DFT results

MS-B86bl run on HfZr3Hg2 (P4mm) finished: calculated electronic band gap = 0.00 eV
PBEsol+U run on rhombohedral barium metatitanate (R3m), (0001)-plane biaxial strain: +2.4% finished: calculated electronic band gap = 1.88 eV [measured: unstrained BaTiO3 (tetragonal perovskite): band gap = 3.2 eV (approximate value)]
GGA-PBEsol run on W3V (Cmcm) finished: calculated electronic band gap = 0.00 eV
r2SCANh run on Rb4IrO4 (C2/m) finished: calculated electronic band gap = 1.95 eV
HISS run on Ba4AgAs (P2/m) finished: calculated electronic band gap = 0.00 eV
HSE run on SiGe (P63mc), (10-10)-plane biaxial strain: +0.5% finished: calculated electronic band gap = 0.99 eV [measured: Si0.5Ge0.5 (alloy, amorphous): optical gap = 1.43 eV (film, hydrogenated a-Si,Ge:H, about 50 at.% Ge, magnetron sputtered, Tauc plot)]
GGA-PBEsol run on zinc tin trioxide (Amm2) finished: calculated electronic band gap = 0.35 eV [measured: ZnSnO3 (phase not stated): band gap = 3.5 eV (1e+20 carriers per cm³)]
r2SCAN+rVV10 run on WTlOBr4 (C2/m) finished: calculated electronic band gap = 0.00 eV